{"compound": "V3BaO8", "space_group": "P21/m", "method": "r2SCAN", "formation energy [eV per atom]": -2.8}
{"compound": "Al4GaAgS8", "space_group": "F-43m", "method": "r2SCAN", "formation energy [eV per atom]": -1.0}
{"compound": "lithium calcium silicate (Li2CaSiO4)", "space_group": "I-42m", "method": "r2SCANh", "formation energy [eV per atom]": -2.9}
{"compound": "Al8Mn4Tb", "space_group": "I4/mmm", "method": "r2SCAN", "formation energy [eV per atom]": -0.4}
{"compound": "Y2O4", "space_group": "C2/m", "method": "PBE0", "formation energy [eV per atom]": -3.1}
{"compound": "chalcopyrite magnesium germanium arsenide", "method": "r2SCAN", "formation energy [eV per atom]": -0.4}
{"compound": "V3NbO8", "space_group": "Cm", "method": "r2SCAN+U", "formation energy [eV per atom]": -2.6}
{"compound": "Mg2Te3O8", "space_group": "C2/c", "method": "HSE06", "formation energy [eV per atom]": -1.6}
{"compound": "ZrCaAs2", "space_group": "R-3m", "method": "r2SCAN", "formation energy [eV per atom]": -1.4}
{"compound": "AlMg2AgS4", "space_group": "I-42m", "method": "HSE06+D3", "formation energy [eV per atom]": -1.2}
{"compound": "NbVCo", "space_group": "Cmcm", "method": "r2SCAN", "formation energy [eV per atom]": -0.1}
{"compound": "V6Fe4Mg3O24", "space_group": "P1", "method": "r2SCAN+U", "formation energy [eV per atom]": -2.3}
{"compound": "Hg5TeSe4", "space_group": "P3m1", "method": "r2SCAN+rVV10", "formation energy [eV per atom]": -0.2}
{"compound": "GaZnAgTe3", "space_group": "I-42d", "method": "r2SCAN+rVV10", "formation energy [eV per atom]": -0.4}
{"compound": "Hf5C4N", "space_group": "Immm", "method": "r2SCAN", "formation energy [eV per atom]": -1.3}
{"compound": "Cu4ZrSi2", "space_group": "R-3m", "method": "r2SCAN", "formation energy [eV per atom]": -0.4}
{"compound": "Ir2Ta2La", "space_group": "I4/mmm", "method": "r2SCAN", "formation energy [eV per atom]": -0.7}
{"compound": "Ag2BaSiSe4", "space_group": "I222", "method": "r2SCAN", "formation energy [eV per atom]": -0.9}
{"compound": "GaZnLuO4", "space_group": "R3m", "method": "r2SCAN0", "formation energy [eV per atom]": -2.6}
{"compound": "PtLaBr", "space_group": "P-3m1", "method": "r2SCAN", "formation energy [eV per atom]": -1.7}
{"compound": "BiSrO2I", "space_group": "Cmcm", "method": "rev-vdW-DF2", "formation energy [eV per atom]": -2.0}
{"compound": "beta-silver(I) molybdate", "method": "r2SCAN", "formation energy [eV per atom]": -1.3, "measured": "formation enthalpy = -840.6 kJ/mol (298.15 K)"}
{"compound": "CoZrGe2", "space_group": "Cmcm", "method": "r2SCAN+rVV10", "formation energy [eV per atom]": -0.4}
{"compound": "rubidium lanthanum tantalate (RbLaTa2O7)", "space_group": "P4/mmm", "method": "r2SCAN", "formation energy [eV per atom]": -3.2}
{"compound": "ilmenite-type magnesium metastannate", "space_group": "R-3", "method": "r2SCAN", "formation energy [eV per atom]": -2.3}
{"compound": "Ti4O5", "space_group": "I4/m", "method": "r2SCAN", "formation energy [eV per atom]": -2.9}
{"compound": "Sn4PtCo", "space_group": "P4/mmm", "method": "r2SCAN", "formation energy [eV per atom]": -0.2}
{"compound": "Bi4Ba8O3", "space_group": "I4/mmm", "method": "r2SCAN+rVV10", "formation energy [eV per atom]": -1.8}
{"compound": "Be2Si2Sb3P", "space_group": "C2", "method": "r2SCAN+rVV10", "formation energy [eV per atom]": 0.0}
{"compound": "Cd2HgS3", "space_group": "Cc", "method": "r2SCAN+rVV10", "formation energy [eV per atom]": -0.6}
{"compound": "FeCo3Ni3", "space_group": "R3", "method": "r2SCAN", "formation energy [eV per atom]": 0.0}
{"compound": "Ag3K2RbAs2", "space_group": "R-3m", "method": "r2SCAN+rVV10", "formation energy [eV per atom]": -0.4}